DFT results

CaPd4Te2 (P42/mnm) / PBEsol / G: 34 GPa / Young's modulus: 92 GPa